Calculations on Zr3TaN4 (R-3m) with DFT (r2SCAN) yield a density ρ of 9.10 g/cm^3, an E_compound − E_competing phases of 98 meV/atom, a cohesive energy of the solid of 7.23 eV atom⁻¹ and a D(EF) of 0.34 per eV per atom.
Calculations on LiAgCdSiS4 (I-4) with r²SCAN+rVV10 yield a density ρ of 3.71 g/cm^3, an E_compound − E_competing phases of 17 meV/atom and a cohesive energy of the solid of 3.74 eV atom⁻¹.